| compound | space group | system | functional | migration barrier for Cl by vacancies along the easiest path, by a learned potential [eV] |
|---|---|---|---|---|
| trigonal ordered CaMg0.5Zn0.5AsCl | P3m1 | ion: Cl, by: vacancy, directions: 1 | a learned potential (on structures that it relaxed and DFT didn't) | 0.81 |